First-principles data

DFT-PBE run on AuLaTe (#216) finished: mass per unit volume = 7.53 g cm⁻³, energy above the convex hull of competing phases = 179 meV atom⁻¹, cohesive energy of the solid = 4.25 eV per atom
DFT-r2SCAN run on NbLaK2O5 (#129) finished: mass per unit volume = 4.18 g cm⁻³, energy above the convex hull of competing phases = 18 meV atom⁻¹, cohesive energy of the solid = 5.79 eV per atom